Calculated properties

At the PBEsol level, cobalt atoms randomly occupying silicon lattice sites in CoSi<sub>2</sub> (space group Fm-3m, no. 225) (5.8 per 100 lattice sites, i.e. 9% of the Si sublattice, ferromagnetic initialization) shows a root-mean-square displacement of atoms from their ideal lattice positions of 0.02 Å and a maximum principal strain relative to the perfect crystal at equal volume, in any cell, ±2 percentage points of 0.3 %.

According to r2SCAN, chlorine on a lattice site (Cl<sub>C</sub>) in C (space group Fd-3m, no. 227) (M<sub>tot</sub> = 2 μ_B at q = +1, M<sub>tot</sub> = 3 μ_B at q = 0) (remark: the spin is unsure; the carrier changes its orbital on the way; from an extrapolated curve; such barriers missed their lab check, and real ones can be far lower) has a classical electron trapping barrier from configuration-coordinate potential energy curves, defect charge +1 before capture of 0.92 eV and a ΔE<sub>b</sub> for hole capture, q = 0 (classical, from potential energy curves along the configuration coordinate) of 0.74 eV.

According to optB88-vdW//rev-vdW-DF2, dissociation of adsorbed HCl into adsorbed Cl and H on Si-terminated NiSi<sub>2</sub>(111) precovered with 5.2 Cl per nm² (A = 1.15 nm²) (remark: not checked against measurements) has a reaction energy at infinite separation of the adsorbed species of -0.93 eV.

According to r²SCAN+rVV10, Pca2₁ Hf<sub>0.5</sub>Zr<sub>0.5</sub>O<sub>2</sub> with 3.12% Sr on cation sites, compensated by vacancies on 1.56% of O sites ((111) epitaxial film, biaxial strain of +2%, alloy modelled by one Zr<sub>16</sub>Hf<sub>15</sub>SrO<sub>63</sub> SQS, spatially uniform switching by oxygen transit through the metal planes, via Pbcm) has an average relative displacement of anions and cations on polarization reversal of 0.745 Å and an average dynamical charge per anion along the switching path of -2.03 e.

According to rev-vdW-DF2, an ordered monolayer of the carboxylic acid C7HF5O2 (R-COOH → RCOO* + H*, R = pentafluorophenyl, H* on a surface anion) on wurtzite ZnO, clean (10-10) surface (molecules packed at 2.98 per nm², 1 to a cell) (remark: not checked against measurements) has a monolayer formation energy per molecule from the uncoated substrate and the vapor (negative values favorable) of -2.73 eV and a grafting energy per unit area from the vapour onto the ungrafted surface (negative = favourable) of -8.1 eV/nm².

According to HISS + transition-state theory with r²SCAN prefactors, H_i in a-In-Hf-O (In:Hf = 5:1) (realization no. 6 of the 155-atom cell) (remark: a learned potential made the glass; the activation energy is too high, to judge by measurements on In-Ga-Zn oxides) has a base-10 logarithm of the defect diffusivity in cm²/s at 100 °C in the +1 charge state of -23.7, a base-10 logarithm of the defect diffusivity in cm²/s at 200 °C in the +1 charge state of -18.8, a base-10 logarithm of the defect diffusivity in cm²/s at 300 °C in the +1 charge state of -15.5 and a base-10 logarithm of the defect diffusivity in cm²/s at 400 °C in the +1 charge state of -13.2.

At the ωB97M-V//ωB97X-D3(BJ) level, gaseous Fe(cod)⁻ (quartet, anion of: (1,5-cyclooctadiene)iron) (remark: the doublet is spin-contaminated, so the true gap may differ much; a ground state's spin is unsure; spin-contaminated; more diffuse functions might bind the anion more) shows an electronic energy of the S = 1/2 state relative to the S = 3/2 state of 0.02 eV.

According to r²SCAN ΔSCF, Ir on Zr's site in monoclinic ZrO2 (space group P21/c) (charge -3, atom: Ir with 4 O at 2.00 to 2.08 Å and 2 Zr at 2.68 to 2.78 Å, part of the defect) (remark: such values missed their lab check, which had only other elements; the frozen core may make Ir's shifts too large) has a ΔE<sub>B</sub>(Ir 4f) relative to Ir_Zr (q = -1) of -2.01 eV, an initial-state Ir 4f binding-energy shift with respect to the Ir_Zr defect with charge -1 of -1.56 eV and a final-state contribution to the Ir 4f core-level shift relative to Ir on the Zr site in charge state -1 of -0.45 eV.